Simulation summary

1. Fe<sub>6</sub>Ge<sub>6</sub>Nb in P6/mmm: DFT-r2SCAN highest mode slope 5.0 cm-1/GPa, highest mode Gruneisen parameter 2.18, least Gruneisen parameter of modes from 50 cm-1 0.89, bulk modulus 148 GPa